Calculations on CsYCdCl6 (space group P312) with DFT (r2SCAN) yield a computed direct band gap of 4.835 eV.

Calculations on SrBi2O6 (space group P-31m) with DD-RSH-CAM yield a computed direct band gap of 4.162 eV.

Calculations on rhombohedral KNa2YCl6 (space group R3, no. 146) (+3% biaxial strain parallel to (0001)) with hybrid DFT (HSE06) yield a computed direct band gap of 6.619 eV, an E_strain of 4.430 meV per atom and a mean biaxial stress (tension positive) of 0.900 GPa.

Calculations on monoclinic Na4HClBr2 (space group P2/m, no. 10) with DD-RSH-CAM yield a computed direct band gap of 6.468 eV.